{"formula": "Mg₄Pd₃Sn₈", "sg": "P4̄m2", "xc": "DFT-r2SCAN", "nearest neighbours (Pd–Sn) [Å]": 2.70, "nearest neighbours (Mg–Pd) [Å]": 2.72, "nearest neighbours (Mg–Sn) [Å]": 3.09}
{"formula": "La₂Ag₂As₃", "sg": "C2/m", "xc": "DFT-r2SCAN", "nearest neighbours (As–As) [Å]": 2.47, "nearest neighbours (Ag–As) [Å]": 2.64, "nearest neighbours (La–As) [Å]": 2.98}
{"formula": "Ni5CrO4(BO3)2", "sg": "Pmc21", "xc": "r2SCAN+U", "nearest neighbours (B–O) [Å]": 1.37, "nearest neighbours (Ni–O) [Å]": 1.93, "nearest neighbours (Cr–O) [Å]": 1.94}
{"formula": "BaCe₂FeS₅", "sg": "I4/mcm", "xc": "DFT-r2SCAN", "nearest neighbours (Fe–S) [Å]": 2.27, "nearest neighbours (Ce–S) [Å]": 2.81, "nearest neighbours (Ba–S) [Å]": 3.39}
{"formula": "SrMg₂Sn₂", "sg": "P2₁/m", "xc": "DFT-r2SCAN", "nearest neighbours (Mg–Sn) [Å]": 2.75, "nearest neighbours (Sr–Sn) [Å]": 3.63}
{"formula": "TaVMo₃", "sg": "Cmcm", "xc": "DFT-r2SCAN", "nearest neighbours (V–Mo) [Å]": 2.67, "nearest neighbours (Mo–Mo) [Å]": 2.71, "nearest neighbours (Ta–Mo) [Å]": 2.72}
{"formula": "Ba₂RhAg₂", "sg": "C2/m", "xc": "DFT-r2SCAN", "nearest neighbours (Rh–Ag) [Å]": 2.73, "nearest neighbours (Ba–Rh) [Å]": 3.08}
{"formula": "TaNb3C2As2", "sg": "P3m1", "xc": "DFT-r2SCAN", "nearest neighbours (Ta–C) [Å]": 2.21, "nearest neighbours (Nb–C) [Å]": 2.23, "nearest neighbours (Ta–As) [Å]": 2.66, "nearest neighbours (Nb–As) [Å]": 2.67}
{"formula": "NiIr₃Ga₃", "sg": "Cmmm", "xc": "DFT-r2SCAN", "nearest neighbours (Ni–Ga) [Å]": 2.53, "nearest neighbours (Ir–Ga) [Å]": 2.54}
{"formula": "HfTaMn₂Ir₂Al₂", "sg": "P4̄m2", "xc": "DFT-r2SCAN", "nearest neighbours (Ir–Al) [Å]": 2.68, "nearest neighbours (Mn–Al) [Å]": 2.68, "nearest neighbours (Ta–Ir) [Å]": 2.68, "nearest neighbours (Ta–Mn) [Å]": 2.68, "nearest neighbours (Hf–Mn) [Å]": 2.73}
{"formula": "La2MgPd4Sb3", "sg": "P-4m2", "xc": "DFT-r2SCAN", "nearest neighbours (Pd–Sb) [Å]": 2.60, "nearest neighbours (Mg–Pd) [Å]": 2.67, "nearest neighbours (La–Sb) [Å]": 3.38}
{"formula": "GaPaCl₅", "sg": "C2/c", "xc": "r2SCAN+rVV10", "nearest neighbours (Pa–Cl) [Å]": 2.59, "nearest neighbours (Ga–Cl) [Å]": 2.90}